Formula  Space group  Case  Method  Result
D019 Ni3Zr  -  -  r2SCAN meta-GGA  rms Fermi velocity √⟨v_F²⟩ 0.23 ×10⁶ m/s; N_↑(E_F) + N_↓(E_F) 0.51 per eV per atom; electron-phonon coupling strength 0.15; transport electron-phonon coupling constant 0.18; phonon energy ħω where cumulative λ_tr(ω) reaches λ_tr/2 23 meV; ħω_ph at 50% of cumulative ρ(77 K) 18 meV
ZnBa2F6  Cmce, No. 64  electrons in the conduction band  r2SCAN with spin–orbit coupling  thermoelectric power at 600 K and a carrier density of 1e+18 cm⁻³ -522 μV K⁻¹; thermoelectric power at 600 K and a carrier density of 1e+19 cm⁻³ -326 μV K⁻¹; thermoelectric power at 600 K and a carrier density of 1e+20 cm⁻³ -147 μV K⁻¹; thermoelectric power at 600 K and a carrier density of 1e+21 cm⁻³ -40 μV K⁻¹
magnesium telluromolybdate (MgMoTeO6)  P21212, No. 18  electrons in the conduction band  HSE06 with spin–orbit coupling  maximum power factor divided by relaxation time at room temperature 14 ×10¹⁰ W/(m K² s); maximum power factor divided by relaxation time at 600 K 35 ×10¹⁰ W/(m K² s); maximum power factor divided by relaxation time at 900 K 47 ×10¹⁰ W/(m K² s)
GaHo3S6  Cmc21, No. 36  -  r2SCAN meta-GGA  highest LO frequency of the IR-active modes 384 cm-1
ReGd2O5  P4/n, No. 85  -  r2SCAN meta-GGA  average second-order on-site IFC of Gd atoms 198 N/m; average second-order on-site IFC of Re atoms 663 N/m; average second-order on-site IFC of O atoms 192 N/m
antimonselite (antimony triselenide)  -  -  r2SCAN+rVV10 and r2SCAN  wavenumber ν̃ of the most intense IR line 152 cm-1; intensity of the strongest IR band 496 km/mol; total infrared intensity 993 km/mol; highest LO frequency of the IR-active modes 233 cm-1
CoPr2BaS5  I4/mcm, No. 140  at 600 K  r2SCAN meta-GGA  cutoff frequency for 50% of the phonon heat transport 40 cm-1; cutoff frequency for 90% of the phonon heat transport 138 cm-1
Fe4NiMgO8  C2/m, No. 12  -  r2SCAN+U  average vibrational frequency of the magnesium atoms 347 cm-1; average vibrational frequency of the nickel atoms 233 cm-1; average vibrational frequency of the iron atoms 260 cm-1; average vibrational frequency of the oxygen atoms 448 cm-1